Calculated properties

| Formula | Case | Theory | Remark | Result |
|---|---|---|---|---|
| perovskite-phase SrZrO3 with 1 aluminum and 1 niobium co-substituted for zirconium in every 8 formula units | lowest-energy configuration found, zero stress, space group P-1, pseudocubic axes with a ≤ b ≤ c | PBEsol on r²SCAN+rVV10 geometries | not checked against measurements | mean Sr Born charge Z* parallel to a 2.54 e; mean Born effective charge Z*bb of Sr 2.54 e; site-averaged BEC of Sr along c 2.52 e; mean Zr Born charge Z* parallel to a 5.88 e; mean Born effective charge Z*bb of Zr 5.89 e; site-averaged BEC of Zr along c 5.98 e |
| perovskite-phase SrTiO3 with 2 sodium substituted for strontium and 1 oxygen vacancy for every 8 formula units | zero-stress geometry in P1, lowest-energy atomic arrangement found, axes chosen so that apc ≤ bpc ≤ cpc | PBEsol on r²SCAN+rVV10 geometries | not checked against measurements; its symmetry isn't settled | mean Sr Born charge Z* parallel to a 2.47 e; mean Born effective charge Z*bb of Sr 2.42 e; site-averaged BEC of Sr along c 2.61 e; mean Na Born charge Z* parallel to a 1.12 e; mean Born effective charge Z*bb of Na 1.17 e; site-averaged BEC of Na along c 1.13 e |